formula; symmetry; theory; density of states within about 0.2 eV of the Fermi level [states/eV per atom]
La6GeBi2; Amm2; DFT-PBEsol; 1.140